Calculated properties

With r²SCAN+rVV10, we obtain for a freestanding HfO2 membrane with (011) faces and 8 cation layers, derived from the polar oIII polymorph (Pca2_1) (polar axis c, 1×2 cell, with 1 × (O²⁻ added on the positive face and O²⁻ taken off on the negative face) per 74 Å² cell) (remark: not checked against measurements) an average bond length d_avg of O coordinated to 2 metal atoms at the surface with negative polarization charge of 2.01 Å, a mean QTAIM charge of O coordinated by 2 cations at the negative-polarization surface of -1.27 e, an average bond length d_avg of O coordinated to 3 metal atoms at the surface with negative polarization charge of 2.11 Å and a mean QTAIM charge of O coordinated by 3 cations at the negative-polarization surface of -1.31 e.
Calculations on a free-standing (001) film of 2 cation layers cut from polar orthorhombic (Pca21) Hf0.5Zr0.5O2 (polar axis c, Hf and Zr in alternate planes, with 1 × (OH⁻ added on the positive face and H⁺ added on the negative face) per 26 Å² cell) with r²SCAN+rVV10 (remark: not checked against measurements; it may have no barrier to the lower form; only metastable) yield an average M–O_2c bond length on the positive polar face of 1.98 Å, an average Bader charge on O atoms bonded to 2 cations at the positively polarized surface of -1.27 e, an average M–O_4c bond length on the positive polar face of 2.17 Å, an average Bader charge on O atoms bonded to 4 cations at the positively polarized surface of -1.35 e, an average cation–OH bond length for 2-fold coordinated OH on the positive polar surface of 2.25 Å and a mean atoms-in-molecules (AIM) charge of OH shared by 2 cations on the positively poled face of -0.70 e.